Q: What does r2SCAN with a full core hole give for an O atom (neighbours Ga at 1.84 Å (which has 4 O), In at 2.10 Å (4 O), In at 2.15 Å (6 O); 2.65 Å from the defect) at an O vacancy (charge 0; the missing O was bonded to 1 In, 1 Ga and 2 Zn; nearest metals Zn at 2.1 Å, Ga at 2.2 Å, In at 2.3 Å, Zn at 2.4 Å and Zn at 3.0 Å) in low-density a-InGaZnO₄ model with ρ = 4.75 g·cm⁻³ (1 eV line broadening, absolute energy scale set by the measured peak of ZnO) (remark: not checked against measurements; a learned potential made the glass)?
A: The absolute height of the 1st of 3 peaks in the oxygen K-edge absorption spectrum is 1.04 Mb, the σ_abs at O K-edge peak 2 of 3 is 1.10 Mb and the oxygen K-edge X-ray absorption cross section at peak 3 of 3 is 0.55 Mb.